DFT results

orthorhombic ordered NiGe0.5Si0.5 in Pmm2, no. 25, uniaxial [100] strain of +1.6% by DFT-LDA → electronic density of states near the Fermi level (within about 0.2 eV) 0.289 states/eV per atom, average band velocity magnitude at E_F 5.962 10⁵ m/s, energy difference ΔE with respect to the unstrained lattice 0.523 meV/atom, axial stress under uniaxial loading (tensile positive) 0.877 GPa
rhombohedral BaZrPI in R3m, no. 160 by DFT (PBEsol) → average volume per atom 28 Å³ per atom